First-principles data

crystal & method & remark & dissociation energy at 0 K [eV] \\
\hline
gas-phase dissociation InMe(NMe2)⁺ → InMe + NMe2⁺ & ωB97M-V//ωB97X-D3(BJ) & not checked against measurements; a ground state's spin is unsure; the ion is taken intact, though it has a lower isomer & 3.75 \\